DFT results

| compound | functional | remark | binding energy (at its deepest site, against the free atom, positive if bound) [eV] | energy relative to the free atom (at the transition state for passing through) [eV] | energy relative to an adatom on the pristine sheet (at its deepest site) [eV] | energy relative to an adatom on the pristine sheet (at the transition state for passing through) [eV] |
|---|---|---|---|---|---|---|
| Sn/1H-MoSe2 monolayer with one upper-face Se monovacancy (one Sn atom, no substrate) | RPBE on r²SCAN+rVV10 geometries | the same calculation in r2SCAN+rVV10 missed its lab check | 2.58 | 3.05 | -1.99 | 3.63 |